{"compound": "PdPtSi2", "space_group": "#11", "method": "r2SCAN", "formation energy from the elements [eV atom⁻¹]": -0.61}
{"compound": "PdAuRe2N4", "space_group": "#25", "method": "r2SCAN", "formation energy from the elements [eV atom⁻¹]": -0.11}
{"compound": "Mn4OsPd27", "space_group": "#221", "method": "r2SCAN", "formation energy from the elements [eV atom⁻¹]": -0.17}
{"compound": "Ag3Mo2O8", "space_group": "#166", "method": "r2SCAN", "formation energy from the elements [eV atom⁻¹]": -1.34}
{"compound": "La2Os", "space_group": "#62", "system": "no spin", "method": "r2SCAN", "formation energy from the elements [eV atom⁻¹]": -0.09}
{"compound": "MgVO2", "space_group": "R-3m", "method": "HSEsol", "formation energy from the elements [eV atom⁻¹]": -2.70}
{"compound": "HfSn2", "space_group": "#70", "method": "r2SCAN+rVV10", "formation energy from the elements [eV atom⁻¹]": -0.32}
{"compound": "triclinic bismuth orthotantalate", "method": "r2SCAN+rVV10", "formation energy from the elements [eV atom⁻¹]": -2.47}